First-principles data

We ran DFT (LDA) on SrMg4Ti [P-6m2] and found that its spin polarization near the Fermi level is -5.78 % and its maximum local spin moment is 0.683 μB.

We ran optB88-vdW on Sr on the Ba site (Sr_Ba) in 2H-BaCoO3 (Sr doping level: 16.7%) and found that its spin polarization near the Fermi level is -71.13 %, its M_tot per cell is 6 μB and its maximum local spin moment is 0.777 μB.

We ran PBE+D3(BJ) on ordered Hf0.5Zr0.25Ti0.25Cl3 [P-31m, no. 162] (remark: doubtful: the k-mesh, or the interpolation on it, may be too coarse) and found that its spin polarization near the Fermi level is 48.62 % and its maximum local spin moment is 0.604 μB.

We ran DFT-PBE on Cu on the Co site (Cu_Co) in RuCoPtNi [P4mm, no. 99] (Cu doping level: 25%) and found that its spin polarization near the Fermi level is -9.40 %.